First-principles data

Task: estimate the r2SCAN+rVV10 result for Ba2Zr3S8 [C2/m] (remark: without LO-TO splitting).
Answer: top optical phonon 352 cm-1

Task: estimate the HSE06 + SOC result for p-type carriers in Ca<sub>2</sub>BiVO<sub>6</sub> [No. 36].
Answer: Seebeck coefficient at 900 K (doping 1e+18 per cm³) 772 μV/K, Seebeck coefficient at 900 K (doping 1e+19 per cm³) 574 μV/K, Seebeck coefficient at 900 K (doping 1e+20 per cm³) 375 μV/K and Seebeck coefficient at 900 K (doping 1e+21 per cm³) 171 μV/K